Calculated properties

Compound  Symmetry  Case  Functional  Remark  Result
β-Ga2O3  C2/m  vacancy on O's site, fourfold O site, neutral  HSE06  a lower structure may have been missed; this charge state may not be the stable one  distance from the vacancy to the nearest Ga atom 1.55 Å; radial distance r from the vacancy to the 2nd nearest of its neighbouring Ga atoms 1.99 Å; radial distance r from the vacancy to its 3rd to 4th nearest gallium atoms 2.16 Å
gallium(III) nitride  -  vacancy on the N sublattice, charge state +3  HSE06  a lower structure may have been missed; this charge state may not be the stable one  radial distance r from the vacancy site to each of the 3 nearest Ga atoms 2.33 Å; vacancy–Ga distance (4th nearest Ga atom) 2.44 Å
indium gallium zinc oxide  R3m  vacancy on the O sublattice, modeled as an ordered structure, defect of charge +2 at the oxygen site surrounded by 1 Ga and 3 In atoms  HSE06  its small supercell probably lowers the symmetry; a lower structure may have been missed; this charge state may not be the stable one  distance from the vacancy to the nearest Ga atom 2.33 Å; radial distance r from the vacancy site to each of the 2 nearest In atoms 2.33 Å; d(vacancy–In) for the 3rd closest In 2.39 Å; radial distance r from the vacancy site to each of the 2 nearest O atoms 2.55 Å; d(vacancy–O) for the 3rd closest O 2.59 Å